First-principles data

Task: estimate the r²SCAN result for RuPdP [F-43m, cubic].
Answer: E_form -0.52 eV atom⁻¹

Task: estimate the an optimally tuned hybrid (PBE-based) result for Ca2ZnN2 [I4/mmm].
Answer: short-range HFX fraction αSR (tuned) 16.2 % and mean-square spread of the Wannier orbital chosen for optimal tuning 1.94 Å²

Q: What does r²SCAN give for Cu2ZnAl2 [P-3m1, trigonal]?
A: The volume is 14.4 Å3/atom.

Task: estimate the r²SCAN+U result for FeAl2BO6 [Pmn21, orthorhombic].
Answer: maximum local magnetic moment 3.85 μB, μ_0M_s 0.00 T and energy of the lowest non-ferromagnetic order relative to the ferromagnetic state -2 meV per magnetic atom

Q: What does PBE give for Ba2MnAs2 [Ibam, orthorhombic]?
A: The magnetic moment is 0.00 μ_B/atom.

Task: estimate the r²SCAN+U result for CaFe11O16 [P1, triclinic].
Answer: maximum local magnetic moment 3.95 μB, μ_0M_s 0.82 T and energy of the lowest non-ferromagnetic order relative to the ferromagnetic state -158 meV per magnetic atom

Task: estimate the r²SCAN result for CeCuSbF [P4/nmm, tetragonal].
Answer: density 7.37 g/cm³, energy relative to the most stable decomposition products 73 meV/atom, cohesive energy Ec 4.72 eV atom⁻¹ and electronic DOS g(EF) 0.00 per eV per atom

Q: What does r²SCAN+U give for KBaMnO3 [P21/m, monoclinic]?
A: The magnetic moment is 0.00 μ_B/atom.